Calculated properties

r²SCAN+rVV10 run on otherwise uncovered (001) face of silicon in its 2×1 reconstruction, band of the bend of SiH bonded to three Si (4 modes per cell) at the reacting site before the step H* + H* → H2(g) (at the two atoms of one dimer (Si-H and Si-H)), A_cell = 2.4 nm² (remark: not checked against measurements; this method's intensities are noisy on Si and Ge, and weak ones by twofold or more) finished: IR band intensity per simulation cell (electric field along the surface normal) = 0.7 km/mol
r²SCAN run on amorphous oxide with a metal composition of In:Ga:Zn = 1:3:6, Zn atom (bonded to 4 O; 3.46 Å from the defect) at an O vacancy holding two H (charge +2; as one H on metal and a hydroxyl; the missing O was bonded to 1 Ga and 3 Zn; nearest metals Ga at 1.7 Å, Zn at 2.0 Å, Zn at 2.1 Å, Zn at 2.4 Å and Ga at 3.3 Å) (remark: not checked against measurements; a learned potential made the glass; includes a lasting rearrangement of the glass; without the cell's charged background, about 0.2 eV higher per unit of positive charge; with the core hole its sign may differ) finished: ΔE_B(Zn 1s, initial state) with respect to the pristine-film Zn average = 0.06 eV, Zn 1s binding energy shift in the initial-state approximation, relative to the same atom without the defect = 0.58 eV
GGA-PBEsol run on ScRu3C [Pm-3m] (remark: not checked against measurements) finished: ρ₀λ product (constant mean free path approximation) = 12.2 ×10⁻¹⁶ Ω m²
r²SCAN+rVV10//rev-vdW-DF2 run on Hf(NH2)Cl4 adsorbed on Hf/N-terminated HfN(100) (remark: the same calculation in rev-vdW-DF2 missed its lab check; the program warned about an electronic state) finished: ΔE_f [Hf(s), HCl(g), NH3(g), H2(g) reference] = -12.38 eV